## MgZn5Se2Te4 [No. 156], (0001)-plane biaxial strain: +1.2%
GLLB-SC results
electron effective mass: 0.13 electron masses

## ordered Mo0.75W0.25O3 [No. 8], (001) plane strained biaxially by +3%, remaining dimensions unchanged
r²SCAN+rVV10 results
mean distance to the nearest neighbour: 1.775 Å
shortest distance from Mo to its first shell of neighbours: 1.672 Å
longest distance from Mo to its first shell of neighbours: 2.261 Å